Task: estimate the HSE06 on r2SCAN geometries result for an O atom (bonded to 1 In, 1 Ga and 1 Zn; 3.18 Å from the defect) at an O vacancy (charge 0; the missing O was bonded to 2 In and 1 Ga; nearest metals Ga at 1.6 Å, In at 1.8 Å, In at 2.4 Å, Ga at 3.4 Å and In at 3.6 Å) in a-InGaZnO4 (low density, 4.75 g/cc) (remark: such values missed their lab check; a learned potential made the glass).
Answer: ¹⁷O C_Q 5.19 MHz